At the r2SCAN level, Ca2AgBiS4 (Fmm2) shows a powder d_eff of 79.6 pm/V, a largest second-harmonic generation d coefficient for all-parallel polarisations of 138 pm/V and a Miller coefficient of 0.148 pm/V. At the r2SCAN level, Ga7BN8 (No. 8) shows a powder d_eff of 1.62 pm/V, a largest second-harmonic generation d coefficient for all-parallel polarisations of 2.53 pm/V and a Miller coefficient of 0.019 pm/V. At the r2SCAN level, stannite-type CuZn2GaSe4 shows a powder d_eff of 27.0 pm/V, a largest second-harmonic generation d coefficient for all-parallel polarisations of 37.0 pm/V and a Miller coefficient of 0.090 pm/V. At the r2SCAN level, AlPSe3S (No. 1) shows a powder d_eff of 26.9 pm/V, a largest second-harmonic generation d coefficient for all-parallel polarisations of 43.7 pm/V and a Miller coefficient of 0.244 pm/V. At the r2SCAN level, Cu2WSe4 (No. 111) shows a powder d_eff of 12.3 pm/V, a largest second-harmonic generation d coefficient for all-parallel polarisations of 16.8 pm/V and a Miller coefficient of 0.069 pm/V. At the r2SCAN level, Rb2O2H2SeCl4 (No. 36) shows a powder d_eff of 1.58 pm/V, a largest second-harmonic generation d coefficient for all-parallel polarisations of 2.06 pm/V and a Miller coefficient of 0.197 pm/V. According to r2SCAN, InGeF7 (No. 4) has a powder d_eff of 0.07 pm/V, a largest second-harmonic generation d coefficient for all-parallel polarisations of 0.13 pm/V and a Miller coefficient of 0.033 pm/V. According to r2SCAN, LaY3Sc4O12 (No. 6) has a powder d_eff of 0.35 pm/V, a largest second-harmonic generation d coefficient for all-parallel polarisations of 0.79 pm/V and a Miller coefficient of 0.009 pm/V.